Computed values

Formula	Space group	System	Functional	Remark	Result
AlN (aluminum nitride)	-	S_N-Zr_Al, charge -1, spin 1/2, about C1 symmetry, nucleus: Al with 3 N at 1.85 to 1.87 Å and 1 S at 2.18 Å, 3.77 Å from the atom with the most spin	PBEsol on HSE06 geometries	the ground state is unsure; the isotropic part lacks core polarization	isotropic ²⁷Al HFCC 19.6 MHz; axial part b of the aluminum-27 hyperfine interaction (A∥ = A_iso + 2b) 1.93 MHz
vapor-phase ligand metathesis of MoO₂Cl₂ with BBr₃ giving MoO₂BrCl and BBr₂Cl	-	-	ωB97X-D3(BJ)	-	singlet TS entropy with respect to the isolated reactants (step 2 of 2, 298 K, 1 bar) -173.4 J/(mol K); zero-point correction to the barrier measured from the separated reactants for step 2 of 2 on the singlet pathway 0.9 kJ/mol
clean (110)-oriented NiAl surface	-	Cl atom (bonded to W, and to Ni of the surface) of intact adsorbed WCl6, coverage = 1.08/nm2	RPBE ΔSCF on r²SCAN+rVV10 geometries	its lab check passed, but had no case like this; partly dissociated, with a bond stretched by over 18%; may be in another magnetic state; at best metastable, as a reacted form is lower	binding energy of the Cl 2p3/2 photoemission line (zero at the Fermi level, calibrated using one measured line) 198.91 eV
4H-silicon carbide	P6₃mc, hexagonal	Re_Si, 4H polytype, charge +2, spin 1/2, on the quasi-cubic site of Si, about C1 symmetry, nucleus: Si with 4 C at 1.86 to 1.92 Å, 3.15 Å from the atom with the most spin, mean of 2 alike	HSE06 hybrid DFT	the isotropic part lacks core polarization	isotropic part of the ²⁹Si hyperfine tensor -25.1 MHz; ²⁹Si anisotropic HFCC A_aniso (A∥ = A_iso + 2A_aniso) -2.75 MHz
substitutional Pd on the Ta site in amorphous Cu₅₀Ta₅₀	-	average over sites	r2SCAN meta-GGA	a learned potential made the glass	Q_B(Pd) -0.96 e; Bader volume of Pd 18.2 Å³; m_Pd 0 μ_B; distance from Pd to its nearest neighbor 2.54 Å
2-atom Pd cluster on α-cristobalite SiO₂(101) with 4.9 F per 100 Å²	-	unreacted with the surface	DFT (PBEsol)	the same calculation in r2SCAN+rVV10 missed its lab check	relative energy of the upright or heaped isomer with respect to the flat-lying isomer 0.67 eV
a-Ga₂O₃	-	O atom (bonded to 3 Ga; 3.89 Å from the defect) at an O vacancy holding one H (charge +1; as H on metal; the missing O was bonded to 3 Ga; nearest metals Ga at 1.8 Å, Ga at 2.1 Å, Ga at 2.4 Å, Ga at 3.2 Å and Ga at 3.5 Å)	r2SCAN meta-GGA	such values missed their lab check; a learned potential made the glass	¹⁷O C_Q 5.49 MHz; η_Q 0.74
isolated slab of 4 cation layers cleaved from bulk rutile GeO₂ (P42/mnm) along the (110) plane	-	each face: 1 O sites substituted by 2 F per site, 2×1 cell, 36 Å²	r²SCAN+rVV10	the same calculation in HSE06 missed its lab check; the k-mesh can miss a band edge	ionization energy from the bulk VBM averaged over both surfaces 9.12 eV